SrCaMnP2O8 (P-1, no. 2) by r²SCAN+U -> nearest neighbours (P–O) 1.52 Å, nearest neighbours (Mn–O) 2.05 Å, nearest neighbours (Ca–O) 2.29 Å, nearest neighbours (Sr–O) 2.51 Å
Li2CaUF8 (I-4) by r²SCAN+U -> energy above hull 4 meV/atom, density 4.93 g/cm³
jamesonite (FePb4Sb6S14) by r²SCAN shifted to the HSE06 gap -> refractive index at 589 nm (along b) 3.13, refractive index at 589 nm (nearly perpendicular to the ab plane) 3.39, refractive index at 589 nm (at 4° from a) 3.54
UCa2K3Se6 (C2/m, no. 12) by r²SCAN+rVV10 -> nearest neighbours (U–Se) 2.78 Å, nearest neighbours (Ca–Se) 2.96 Å, nearest neighbours (K–Se) 3.24 Å
LaNb2Ge2 (I4/mmm) by r²SCAN -> interband ε2 (0.5 eV) 19, interband ε2 (0.75 eV) 20, interband ε2 (1 eV) 17, interband ε2 (1.25 eV) 22, interband ε2 (1.5 eV) 27, interband ε2 (2 eV) 24
Mg2In (Pnma) by r²SCAN -> plasma frequency 6.56 eV, rms Fermi velocity 10.1 ×10⁵ m/s, resistivity times mean free path 12.3 ×10⁻¹⁶ Ω m², lowest plasma frequency 6.31 eV, highest plasma frequency 7.00 eV, resistivity times mean free path along best axis 10.8 ×10⁻¹⁶ Ω m²
C13H10BrN3O2 (P-1, no. 2) by r²SCAN+rVV10 -> formation energy -0.11 eV/atom
InRh2Ca (P4/mmm, no. 123) by r²SCAN -> unscreened plasma energy of free electrons 4.81 eV, least unscreened plasma energy over polarisations 4.58 eV, lowest plasmon 11.94 eV, plasmonic quality −ε1/ε2 at 633 nm 0.39, sunlight absorbed by an opaque piece 43 %, daylight through a 10 nm film 32 %
Ba6Se5 (C2/m, no. 12) by r²SCAN+rVV10 -> bulk modulus 32 GPa
Cu4Hf3 (I4/mmm, no. 139) by r²SCAN -> electrons per atom (filled shells, Hf 5d) 3.2, band centre from the Fermi level (filled shells, Hf 5d) -2.13 eV, electrons per atom (filled shells, Cu 3d) 9.7, band centre from the Fermi level (filled shells, Cu 3d) -3.54 eV
MnCrO4 (P2/c) by r²SCAN+U -> resistivity times mean free path along worst axis 479 ×10⁻¹⁶ Ω m², spin polarisation of current 100 %
C2H7NaO4S2 (Pna21) by r²SCAN+rVV10 shifted to the HSE06 gap -> onset of direct absorption at 1 per μm 5.76 eV, theoretical onset above band gap 0.00 eV, onset of direct absorption at 10 per μm 6.31 eV, direct absorption at 589 nm 0.00 per μm, efficiency of an ideal solar cell 0.5 μm thick by direct absorption 0.0 %
Ba2CrTaS6 (R-3m) by r²SCAN -> electron mass (in the ab plane) 0.62 m_e, electron mass (along c) 5.0 m_e
yellow-phase caesium tin iodide (Pnma, no. 62) by r²SCAN+rVV10 -> field gradient Vzz (Cs) 3.78 ×10²¹ V/m², field gradient's asymmetry (Cs) 0.60, quadrupole coupling size (Cs) 0.314 MHz, highest NQR line (Cs) 0.065 MHz, field gradient Vzz (Sn) -4.88 ×10²¹ V/m², field gradient's asymmetry (Sn) 0.34
VTiCrS4 (Cm, no. 8) by HSE06 -> theoretical band gap 1.31 eV
ZrFe4Au (F-43m) by r²SCAN -> site moments (Zr) -0.61 μB, site moments (Fe) 2.64 μB, site moments (Au) 0.05 μB